Computed values

Formula; System; Method; Remark; Result
clean W(110) surface; "MoCl5 adsorbed on a full inhibitor layer of benzoic acid (bound by PhCOOH → C7H5O2* + ½ H2; 2.0 per nm²), 1.48 nm² periodic slab model"; r²SCAN+rVV10; "not checked against measurements; the inhibitors move aside, over an unknown barrier"; molecular adsorption energy (negative if bound) -1.92 eV
clean Cu(111) surface; "HfCl4 adsorbed on a full inhibitor layer of benzoic acid (bound by PhCOOH → C7H5O2* + ½ H2; 5.4 per nm²), less one molecule per cell,, supercell area 1.48 nm², p_gas = 10 Pa"; transition-state theory on optB88-vdW//r²SCAN+rVV10; "not checked against measurements; with estimated vibrations"; log10 of the equilibrium fractional coverage by the intact molecule, ignoring reactions (250 °C) -9.0
clean Mo(110) surface; reaction Ru(EtCp)(dmpd) → Ru(EtCp)* + dmpd* (Ru(EtCp)(dmpd) = (2,4-dimethylpentadienyl)(ethylcyclopentadienyl)ruthenium), supercell area 1.12 nm², p_gas = 10 Pa; transition-state theory on r²SCAN+rVV10; "this method missed its lab check on sticking probabilities; a higher saddle may lie on the way; crowded by its periodic images; the adsorbed molecule has a nearly broken bond; with estimated vibrations"; "log10 of the prefactor of the reaction from the adsorbed state in s⁻¹ (250 °C) 12.8; log10 of the rate constant of the reaction from the adsorbed state in s⁻¹ (250 °C) 4.7"
amorphous Al2O3 with 7.2 OH per nm²; "(cyclopentadienyl)indium adsorbed on a full inhibitor layer of (dimethylamino)trimethylsilane (bound by SiMe3(NMe2) + H* → SiC3H9* + C2H7N; 2.7 per nm²), less one molecule per cell,, 1.11 nm² cell"; transition-state theory on optB88-vdW//r²SCAN+rVV10; "not checked against measurements; one patch of a glass that a learned potential made; the slab has a lower form; with estimated vibrations"; "Arrhenius activation energy of molecular desorption (250 °C) 0.93 eV; log10 of the rate constant of molecular desorption in s⁻¹ (150 °C) 5.1; log10 of the rate constant of molecular desorption in s⁻¹ (250 °C) 7.2; log10 of the rate constant of molecular desorption in s⁻¹ (350 °C) 8.6"
OH-terminated amorphous HfO2 (6.7 OH nm⁻²); "HfI4 adsorbed on a full inhibitor layer of bis(dimethylamino)dimethylsilane (bound by SiMe2(NMe2)2 + H* → SiC4H12N* + C2H7N; 1.7 per nm²), less one molecule per cell,, 1.19 nm² periodic slab model"; transition-state theory on rev-vdW-DF2//r²SCAN+rVV10; "not checked against measurements; one patch of a glass that a learned potential made; with estimated vibrations"; "log10 of the rate constant of molecular desorption in s⁻¹ (150 °C) 6.1; log10 of the rate constant of molecular desorption in s⁻¹ (250 °C) 8.5; log10 of the rate constant of molecular desorption in s⁻¹ (350 °C) 10.2"
SiOCH model surface of methylated a-SiO2 (2.8 Si-CH3/nm², 1.4 OH/nm²); "reaction O-H* + Cu(dmap)2 → O-Cu(dmap)* + Hdmap (Cu(dmap)2 = bis(1-dimethylamino-2-propoxo)copper) at a full inhibitor layer of (dimethylamino)trimethylsilane (bound by SiMe3(NMe2) + H* → SiC3H9* + C2H7N; 0.7 per nm²), supercell area 1.45 nm², p_gas = 10 Pa"; transition-state theory on ωB97M-V//r²SCAN+rVV10; "not checked against measurements; one patch of a glass that a learned potential made; the slab may have a lower form; with estimated vibrations"; "log10 of the net rate per site in s⁻¹, ignoring competing reactions (150 °C) -2.3; log10 of the net rate per site in s⁻¹, ignoring competing reactions (250 °C) -1.1; log10 of the net rate per site in s⁻¹, ignoring competing reactions (350 °C) -0.3"
clean TiN(100) surface; "reaction [C6H13S]* + Mo(CO)6 → [C6H13S]Mo(CO)5* + CO at a full inhibitor layer of hexanethiol (bound by HexSH → C6H13S* + ½ H2; 5.6 per nm²), less one molecule per cell,, 1.78 nm² periodic slab model"; optB88-vdW//r²SCAN+rVV10; "not checked against measurements; a higher saddle may lie on the way; from a constrained structure, not a true saddle"; "transition-state energy (relative to the separated reactants) 2.35 eV; activation barrier (from the adsorbed state) 3.06 eV"
CoSi2(111) (bare, Si-Co-Si termination); "reaction HfCl4 → HfCl3* + Cl* at a full inhibitor layer of butanethiol (bound by BuSH → C4H9S* + H*; 3.6 per nm²), 1.10 nm² periodic slab model"; r²SCAN+rVV10; "not checked against measurements; an unconfirmed saddle"; "transition-state energy (relative to the separated reactants) 0.17 eV; activation barrier (from the adsorbed state) 0.62 eV; shift of the transition-state energy by the inhibitor (inhibited less uninhibited surface, each at its best site) 1.26 eV"
clean Ru(10-10) surface; bis(ethylcyclopentadienyl)ruthenium adsorbed, supercell area 0.92 nm², p_gas = 10 Pa; transition-state theory on optB88-vdW//r²SCAN+rVV10; "not checked against measurements; crowded by its periodic images; its electronic state is in doubt; r2SCAN+rVV10's magnetism here may be an artefact; the adsorbed molecule has a nearly broken bond"; log10 of the equilibrium fractional coverage by the intact molecule, ignoring reactions (250 °C) 0.0
wurtzite CoO(0001) with 5.7 bridging OH per nm² (a model of cobalt's native oxide); "reaction Ru(tmm)(CO)3 → Ru(tmm)(CO)2* + CO (Ru(tmm)(CO)3 = tricarbonyl(trimethylenemethane)ruthenium) at a full inhibitor layer of butanethiol (bound by BuSH + OH* → C4H9S* + H2O; 5.7 per nm²), 1.40 nm² cell, gas at 10 Pa"; transition-state theory on HSE06-D3(BJ)//r²SCAN+rVV10; "not checked against measurements; a structure isn't fully relaxed; from a constrained structure, not a true saddle; with estimated vibrations"; log10 of the rate constant of the reaction from the adsorbed state in s⁻¹ (250 °C) -72.7
bare Pt(111); reaction Ru(acac)3 → Ru(acac)2* + acac* (Ru(acac)3 = tris(acetylacetonato)ruthenium), 1.67 nm² cell; rev-vdW-DF2//r²SCAN+rVV10; "r2SCAN+rVV10 missed its lab check on barriers; a higher saddle may lie on the way; its electronic state is in doubt; the saddle may be that of another motion"; transition-state energy (relative to the separated reactants) -1.36 eV
hydroxylated hexagonal La2O3(0001), with 10.0 OH per nm²; reaction O-H* + HfCp(NMe2)3 → O-Hf(C5H5)(NMe2)2* + HNMe2 (HfCp(NMe2)3 = (cyclopentadienyl)tris(dimethylamido)hafnium), 1.20 nm² cell; ωB97M-V//r²SCAN+rVV10; "r2SCAN+rVV10 missed its lab check on barriers; the slab has a lower form; the surface has many forms, and lower ones may exist"; transition-state energy (relative to the separated reactants) -1.06 eV
Si0.5Ge0.5(100)-(2×1) with the dangling bond of each dimer atom saturated by one H; reaction Si-H* + SiCl4 → Si-Cl* + SiHCl3, 1.22 nm² periodic slab model; r²SCAN+rVV10; one random arrangement of the alloy; length of the new Si-Cl bond in the product 2.08 Å
amorphous MoO3 with 4.1 OH per nm² (a model of molybdenum's native oxide), carrying the product of Ru(dmbd)(CO)3 → Ru(dmbd)(CO)2* + CO; reaction Ru(dmbd)(CO)2* + H2 → RuH(dmbd)(CO)2* + H* (with that H on an atom that held the fragment), 1.46 nm² periodic slab model; rev-vdW-DF2//r²SCAN+rVV10; "not checked against measurements; from a constrained structure, not a true saddle; its electronic state is in doubt; one patch of a glass that a learned potential made; the adsorbed and transition states count from slightly different forms of the surface; the precursor's own reaction is doubtful; the reference surface relaxed to a lower form"; activation barrier (from the adsorbed state) 0.55 eV
NH2/NH-terminated amorphous Si3N4 (4.3 NH2/nm², 4.3 NH/nm²); "reaction N-H* + Hf(NMe2)4 → N-Hf(NMe2)3* + HNMe2 (Hf(NMe2)4 = tetrakis(dimethylamido)hafnium) at a full inhibitor layer of (3-aminopropyl)triethoxysilane (bound by APTES → SiC9H22NO3* + H*; 1.7 per nm²), less one molecule per cell,, supercell area 1.16 nm², p_gas = 10 Pa"; transition-state theory on r²SCAN+rVV10; "not checked against measurements; its edge-sharing tetrahedra may be unusually reactive; one patch of a glass that a learned potential made; the slab has a lower form; with estimated vibrations"; "Arrhenius activation energy of the reaction from the adsorbed state (250 °C) 0.31 eV; log10 of the prefactor of the reaction from the adsorbed state in s⁻¹ (250 °C) 13.1; log10 of the rate constant of the reaction from the adsorbed state in s⁻¹ (250 °C) 10.1; log10 of the reverse rate constant in s⁻¹ (250 °C) 10.8; log10 of the reaction probability per collision (250 °C) -5.2"
OH-terminated amorphous Ta2O5 (4.7 OH nm⁻²); "reaction C2H5O* + H2O → EtOH + OH* at a full inhibitor layer of ethanol (bound by EtOH + OH* → C2H5O* + H2O; 4.7 per nm²), supercell area 1.27 nm², p_gas = 10 Pa"; transition-state theory on optB88-vdW//r²SCAN+rVV10; "r2SCAN+rVV10 missed its lab check on layers' densities and losses; one patch of a glass that a learned potential made; the slab has a lower form"; "Arrhenius activation energy of the reaction from the adsorbed state (250 °C) 0.56 eV; log10 of the rate constant of the reaction from the adsorbed state in s⁻¹ (250 °C) 7.2; log10 of the reverse rate constant in s⁻¹ (250 °C) 11.6; Arrhenius activation energy of desorption of the gaseous product (250 °C) 0.54 eV; log10 of the rate constant of desorption of the gaseous product in s⁻¹ (250 °C) 12.5; log10 of the reaction probability per collision (250 °C) -3.8"
bare TaN(100) (cubic, distorted); "reaction Ru(EtCp)(dmpd) → C14H19Ru* + H* (by C-H scission, with the H going to the surface's N; Ru(EtCp)(dmpd) = (2,4-dimethylpentadienyl)(ethylcyclopentadienyl)ruthenium), 1.54 nm² periodic slab model"; r²SCAN+rVV10; "not checked against measurements; a structure isn't fully relaxed; the ideal slab's distortion is peculiar to this cell"; reaction energy (from the separated reactants to the adsorbed products, with the surface annealed) -2.81 eV